First-principles data

We ran r2SCAN meta-GGA on CrNb₃Se₆ (P1) and found that its C24 is -8.7 GPa, its C25 is -6.9 GPa, its C26 is 0.4 GPa, its C34 is -7.7 GPa, its C35 is -3.1 GPa and its C36 is -0.1 GPa. When PtCu₆Zn₂ (C2/m) is calculated with r2SCAN meta-GGA, the C11 is 227 GPa, the C12 is 144 GPa, the C13 is 110 GPa, the C22 is 203 GPa, the C23 is 137 GPa and the C33 is 240 GPa. We ran r2SCAN meta-GGA on Mg₆AuGa (I4/mmm) and found that its C11 is 88.0 GPa, its C12 is 25.1 GPa, its C13 is 46.7 GPa, its C33 is 50.8 GPa, its C44 is 43.6 GPa and its C66 is 4.3 GPa. We ran r2SCAN meta-GGA on LiSrSbS₃ (P2₁/c) and found that its C11 is 66.5 GPa, its C12 is 15.2 GPa, its C13 is 17.3 GPa, its C22 is 58.5 GPa, its C23 is 23.9 GPa and its C33 is 43.2 GPa. When Zr₅SbAs₂ (I4/mcm) is calculated with r2SCAN meta-GGA, the C11 is 247 GPa, the C12 is 73.6 GPa, the C13 is 80.6 GPa, the C33 is 225 GPa, the C44 is 79.5 GPa and the C66 is 78.6 GPa. We ran r2SCAN meta-GGA on MgGa₆Al₅ (C2/m) and found that its C11 is 85.7 GPa, its C12 is 55.3 GPa, its C13 is 60.2 GPa, its C22 is 89.7 GPa, its C23 is 62.4 GPa and its C33 is 85.8 GPa. When MgPdPtCu (Pmmm) is calculated with r2SCAN meta-GGA, the C44 is 76.5 GPa, the C55 is 89.4 GPa and the C66 is 87.8 GPa. When CaBi(BF₄)F₆ (P2₁/c) is calculated with r2SCAN meta-GGA, the C46 is -0.8 GPa. We ran r2SCAN meta-GGA on HfTiCAs (P63mc) and found that its C11 is 267 GPa, its C12 is 106 GPa, its C13 is 134 GPa, its C33 is 323 GPa and its C44 is 154 GPa. When Y₄Ni₃MnO₁₂ (P1̄) is calculated with r2SCAN+U, the C11 is 291 GPa, the C12 is 153 GPa, the C13 is 126 GPa, the C22 is 289 GPa, the C23 is 137 GPa and the C33 is 322 GPa. When BaLaI₄ (C2/c) is calculated with r2SCAN+rVV10, the C44 is 14.6 GPa, the C55 is 12.0 GPa, the C66 is 4.8 GPa, the C15 is 2.0 GPa, the C25 is 1.7 GPa and the C35 is -2.4 GPa. We ran r2SCAN+rVV10 on Sn₃SbTe₄ (I4/mmm) and found that its C11 is 112 GPa, its C12 is 16.3 GPa, its C13 is 12.8 GPa, its C33 is 123 GPa, its C44 is 4.7 GPa and its C66 is 5.3 GPa.